First-principles data

[DFT-r2SCAN] amorphous form of InGaZnO4, Zn atom (bonded to 6 O; 3.34 Å from the defect) at an O vacancy (charge +2; the missing O was bonded to 2 In and 2 Ga; nearest metals Ga at 2.2 Å, In at 2.3 Å, Ga at 2.3 Å, In at 2.7 Å and Zn at 3.0 Å) (remark: such values missed their lab check; a learned potential made the glass; includes a lasting rearrangement of the glass): C_Q (e²qQ/h) of ⁶⁷Zn = -12.4 MHz, quadrupole asymmetry parameter η = 0.38